Simulation summary

## Ti$_{7}$P$_{4}$ (space group C2/m, No. 12)
DFT-r2SCAN results
bulk elastic modulus: 160 GPa

## K$_{2}$PdTe$_{2}$ (space group Immm, No. 71)
r²SCAN+rVV10 results
bulk elastic modulus: 27 GPa

## LaCo6As4 (space group P-6m2)
DFT-r2SCAN results
bulk elastic modulus: 104 GPa

## TaCoRhGa (space group F-43m)
DFT-r2SCAN results
bulk elastic modulus: 220 GPa

## Y$_{3}$FeO$_{6}$ (space group Cmc2$_{1}$, No. 36)
r²SCAN+U results
bulk elastic modulus: 148 GPa

## Na₄ZnU₃N₈ (space group R3̄m, No. 166)
DFT-r2SCAN results
bulk elastic modulus: 101 GPa

## Sc$_{4}$Co$_{2}$RuSn (space group R$\bar{3}$m, No. 166)
DFT-r2SCAN results
bulk elastic modulus: 100 GPa

## Rb$_{3}$V$_{2}$Br$_{9}$ (space group P6$_{3}$/mmc, No. 194)
r²SCAN+U+rVV10 results
bulk elastic modulus: 17 GPa

## Ba$_{2}$CuMn(P$_{2}$O$_{7}$)$_{2}$ (space group P1, No. 1)
r²SCAN+U results
bulk elastic modulus: 61 GPa

## Cu5Zn2Al2 (space group C2/m)
DFT-r2SCAN results
bulk elastic modulus: 138 GPa

## Mg$_{2}$RuZn$_{3}$ (space group R$\bar{3}$m, No. 166)
DFT-r2SCAN results
bulk elastic modulus: 102 GPa

## Ba$_{3}$SrCa$_{2}$ (space group P4/mmm, No. 123)
DFT-r2SCAN results
bulk elastic modulus: 10 GPa

## HgCo(SCN)$_{4}$ (mercury cobalt thiocyanate) (space group I$\bar{4}$, No. 82)
DFT-r2SCAN results
bulk elastic modulus: 9 GPa

## Sc$_{4}$PtZn$_{2}$Ga (space group R$\bar{3}$m, No. 166)
DFT-r2SCAN results
bulk elastic modulus: 98 GPa

## Sr$_{2}$PdAuGa$_{4}$ (space group Amm2, No. 38)
DFT-r2SCAN results
bulk elastic modulus: 55 GPa

## Na2MoO3(SeO3) (space group P213)
DFT-r2SCAN results
bulk elastic modulus: 47 GPa

## Ca$_{3}$Pd$_{2}$Pt (space group P4/mmm, No. 123)
DFT-r2SCAN results
bulk elastic modulus: 67 GPa

## TmTiGe (space group P4/nmm, No. 129)
DFT-r2SCAN results
bulk elastic modulus: 98 GPa

## Mo$_{3}$P (trimolybdenum phosphide) (space group I$\bar{4}$2m, No. 121)
DFT-r2SCAN results
bulk elastic modulus: 270 GPa

## PtVS4 (space group P1)
r²SCAN+rVV10 results
bulk elastic modulus: 43 GPa

## Y$_{3}$Ru$_{2}$Zn$_{9}$ (space group Immm, No. 71)
DFT-r2SCAN results
bulk elastic modulus: 93 GPa

## CaBi$_{3}$O$_{6}$ (space group R$\bar{3}$, No. 148)
DFT-r2SCAN results
bulk elastic modulus: 85 GPa

## Nd2Ni12P7 (space group P-6)
DFT-r2SCAN results
bulk elastic modulus: 176 GPa

## La3CuAg (space group Cmcm)
DFT-r2SCAN results
bulk elastic modulus: 41 GPa